DFT results

An O atom (bonded to 5 In; to 4 In without the defect; 3.86 Å from the defect) at interstitial H (charge +1; as a hydroxyl; nearest metals Ga at 2.4 Å, In at 2.6 Å, In at 2.9 Å, In at 3.1 Å and In at 3.3 Å) in amorphous In-Ga-Zn oxide (In:Ga:Zn = 10:1:1) was studied in LAK on r²SCAN geometries (remark: such values missed their lab check; a learned potential made the glass; includes a lasting rearrangement of the glass; the sign means little, as η is near 1), where its ¹⁷O quadrupole coupling constant (C_Q) equals 1.37 MHz.
Within LAK on r²SCAN geometries, an O atom (bonded to 1 In and 2 Ga; to 3 Ga without the defect; 3.95 Å from the defect) at interstitial H (charge -1; as H on metal; nearest metals Ga at 1.8 Å, In at 2.0 Å, In at 2.7 Å, In at 3.1 Å and In at 3.4 Å) in amorphous In-Ga oxide (In:Ga = 1:1) (remark: such values missed their lab check; a learned potential made the glass; usually not the lowest form at this charge; includes a lasting rearrangement of the glass; the sign means little, as η is near 1) is found to have a ¹⁷O quadrupole coupling constant (C_Q) of 4.33 MHz.